Simulation summary

Within r2SCAN+rVV10//rev-vdW-DF2, CFCCHC(CF2)O adspecies on the Al termination of CuAl2(001) (theta phase) (remark: the same calculation in rev-vdW-DF2 missed its lab check) is found to have an energy of formation from H2O(g), CH4(g), HF(g) and H2(g) of 8.06 eV.